Crystal; Space group; Case; Functional; Remark; Result
rutile TiO2; P42/mnm; Pd on Ti's site, charge 0, atom: O with 2 Ti at 1.94 to 1.97 Å and 1 Pd at 1.99 Å, 2.0 Å from the defect; PBEsol ΔSCF on r²SCAN geometries; such values missed their lab check; core-level O 1s binding-energy shift (relative to the perfect crystal) 0.21 eV
the reaction Rh(MeCp)(chd)* + H* → Rh(chd)* + MeCpH* on Rh(100); -; MeCpH: 1-methylcyclopentadiene, chd: 1,3-cyclohexadiene; RPBE//rev-vdW-DF2; "this method puts whole depositions too far uphill; an adsorbed state has a lower form, perhaps behind a barrier"; reaction energy (each species adsorbed separately) -1.29 eV
rhombohedral AlLaO3; R-3c; N–vacancy defect pair (NO–VAl), charge-state-specific ground-state geometry; DFT-r2SCAN; "rough, as the host's stress is far from linear; not checked against measurements"; "lowest principal value of the elastic dipole (positive if it expands the crystal) (charge +2, Fermi level at the valence band top) 4.3 eV; middle principal value of the elastic dipole (positive if it expands the crystal) (charge +2, Fermi level at the valence band top) 8.3 eV; highest principal value of the elastic dipole (positive if it expands the crystal) (charge +2, Fermi level at the valence band top) 13.6 eV"
tetragonal (P4mm) PbTiO3(001) sandwiched between short-circuited Pt(001) electrodes; -; 17 cation planes thick, ending in TiO2, fcc Pt strained to fit the film, abrupt single-domain model, with Al in place of all the outermost cations at its top interface, polarized toward the top interface, reached by spontaneous reversal from the opposite polarity, planes counted from the interface that the polarization points away from; r²SCAN+rVV10; not checked against measurements; "density of states at the Fermi level in cation plane 13 0.0047 per eV per cation; density of states at the Fermi level in cation plane 14 0.0012 per eV per cation; density of states at the Fermi level in cation plane 15 0.12 per eV per cation; density of states at the Fermi level in cation plane 16 0.031 per eV per cation; density of states at the Fermi level in cation plane 17 0.0020 per eV per cation"
the reaction Al(CH3)2Cl* → Al(CH3)2* + Cl* on Al-terminated γ-TiAl(110) precovered with 19.0 Ti per nm²; -; 1.37 nm² cell; rev-vdW-DF2; "the saddle has no imaginary mode on a rigid slab; the surface itself rearranges; the layer rearranges into a lower form than its reference"; "Al-Cl distance in the transition state (breaking bond) 3.16 Å; zero-point correction to the forward barrier -0.01 eV"
gas-phase ligand-exchange reaction RuOF4 + BCl3 → RuOClF3 + BCl2F; -; -; PW6B95-D3(BJ)//ωB97X-D3(BJ); not checked against measurements; reaction enthalpy at 298 K -104.2 kJ/mol
a (111) superlattice of perovskite CaTiO3 and CaHfO3; -; 1 and 1 cation planes in turn, stress-free; DFT-PBEsol; not checked against measurements; energy relative to 0.5 perovskite CaTiO3 + 0.5 perovskite CaHfO3 60.5 meV per formula unit
Ruddlesden-Popper Sr4Ti3O10 with 2 K_Sr + 2 Ta_Ti in a supercell of 2 formula units; -; lowest-energy arrangement found, stress-free, space group C2, axes of the ideal Ruddlesden-Popper cell with a ≤ b; PBEsol on r²SCAN+rVV10 geometries; "not checked against measurements; the Ruddlesden-Popper cell can't hold tilts that may lower it"; "mean Born effective charge of Ti along a 6.76 e; mean Born effective charge of Ti along b 6.76 e; mean Born effective charge of Ti along c 5.37 e; mean Born effective charge of Ta along a 7.79 e; mean Born effective charge of Ta along b 7.80 e; mean Born effective charge of Ta along c 6.30 e"
Cl substituting for Si at the coincidence interface of B20 CoSi(001) with two sheets of graphene; -; one solute per 0.77 nm² of interface, 4:15 surface-cell match, rotation angle 15°, graphene under 0.8% and -3% in-plane strain; r²SCAN+rVV10; "not checked against measurements; an idealized interface, with no sites tried inside the graphene; r2SCAN probably overstates its magnetism; may not be fully relaxed; the host has moments that may be an artifact; the interface was relaxed in a higher electronic state; the solute relaxes over 1 Å off that site"; segregation energy from a substitutional site in bulk CoSi (negative if bound) (most stable site) -4.46 eV
α-Al2O3; -; substitutional Re on the Al site (ReAl), M_tot = 3 μ_B at q = +1, M_tot = 2 μ_B at q = 0; r²SCAN + one-dimensional multiphonon theory with HSE06 coupling; "from an extrapolated curve; other routes probably dominate; depends on where the coupling is taken; such values missed their lab check badly, and real capture can be far faster"; direct multiphonon capture cross-section at 300 K (electron capture at charge +1) 5.3e-21 cm²
α-cristobalite SiO2(101) with 4.9 single silanols per nm²; -; "band of the symmetric C-H stretch of CH3 bonded to C (one mode per cell) at the reacting site before the step O-Ru(EtCp)* + N2H4 → O-Ru(NHNH2)* + EtCpH (earlier: Ru(EtCp)(dmpd) binds at O-H and loses dmpd as Hdmpd; dmpd = 2,4-dimethylpentadienyl), 1.6 nm² cell"; r²SCAN+rVV10; such values missed their lab check in r2SCAN+rVV10; "harmonic wavenumber 3022 cm-1; anharmonic wavenumber (Morse estimate) 2894 cm-1; harmonic wavenumber with D in place of H 2172 cm-1"
CW; P-6m2; WC-type phase, stretched in the [0001] direction under uniaxial stress conditions; DFT-r2SCAN; -; "stiffness of the softest long-wavelength acoustic wave (at 10% tensile strain) 195.5 GPa; stiffness of the softest long-wavelength acoustic wave (at 12.5% tensile strain) 162.4 GPa"